First-principles data

Calculations on the point defect Te_C in 3C-SiC (F-43m, cubic) (1 × 10²⁰ cm⁻³ defects in the +1 charge state, 1 unpaired electron each, excluding scattering by free carriers) with HSE06 (partly with r2SCAN force constants) + T-matrix and Boltzmann transport (remark: the same calculation in r2SCAN missed its lab check on dopants that give free carriers; leaves out scattering by the defect's spin or reorientation) yield a mean phonon-defect scattering rate τ⁻¹ at 2 THz from the mass perturbation V_M alone of 1.5 ns⁻¹, a mean phonon-defect scattering rate τ⁻¹ at 3 THz from the mass perturbation V_M alone of 13 ns⁻¹, a mean phonon-defect scattering rate τ⁻¹ at 4 THz from the mass perturbation V_M alone of 110 ns⁻¹, a mean phonon-defect scattering rate τ⁻¹ at 6 THz from the mass perturbation V_M alone of 260 ns⁻¹, a mean phonon-defect scattering rate τ⁻¹ at 8 THz from the mass perturbation V_M alone of 80 ns⁻¹ and a mean phonon-defect scattering rate τ⁻¹ at 12 THz from the mass perturbation V_M alone of 73 ns⁻¹.